Ag2HgGeSSe3 in #8, bismuth on the germanium site (Bi_{Ge}), 1 in 4; PBEsol+D3(BJ) (remark: doubtful: it includes the strain energy of another functional's geometry); ΔE_sub 1.1 eV
GeSiCSn in Pmm2, (100) surface, 16.2 Å film; PBEsol; computed bandgap energy 0.0 eV